Calculated properties

Compound; Symmetry; Case; Method; Result
W₅B₂C₃; P-6m2; -; r2SCAN; formation energy -0.04 eV/atom
MgTlLiNaSbSe₄(0001) surface; R3m; -; r²SCAN+rVV10; specific surface energy 0.31 J/m2
Bi₃YO₆; R-3; Pb(Bi); r²SCAN, against HSE06's band edges; "E_C − E_D 2.46 eV; depth of the defect's deepest level from the nearer band edge 1.04 eV; energy of the defect's acceptor level (E_VBM = 0) 1.04 eV; classical capture barrier 0.76 eV; photon energy at the acceptor emission maximum 1.71 eV"
Hf₃Sc₂Si₃(11-22) surface; P6₃/mcm; -; r2SCAN; specific surface energy 1.77 J/m2
Y2CdF8; P21/c; -; r2SCAN; bulk modulus K 65 GPa
Cu₂Ni₃Lu(11-20) surface; R3m; nonmagnetic calculation; r2SCAN; specific surface energy 2.03 J/m2
CaNb3C3; I4132; -; r2SCAN; "shear elastic modulus 122 GPa; Young's modulus (Y) 299 GPa"
MgAu2F8; P21/c; -; r2SCAN; net spin moment 0.00 μB/atom
In₂CaSe₄; Cccm; -; HSE06+D3; net spin moment 0.00 μB/atom
CuRb₁₇C₁₈O₁₈N₁₈; C2; -; r2SCAN; mean atomic volume 16.3 A^3/atom
AuRhCsGe₂; F222; -; r2SCAN; calculated bandgap 0.00 eV
TaZr₃C₄(1 0 1) surface; C2/m; -; r2SCAN; vacuum work function 3.56 eV